| compound | space group | method | remark | mixing energy relative to InF3 and ScF3 in the R-3c structure [meV per atom] |
|---|---|---|---|---|
| rhombohedral ScInF6 | R-3 | HSEsol | doubtful: it includes the strain energy of another functional's geometry | -0.821 |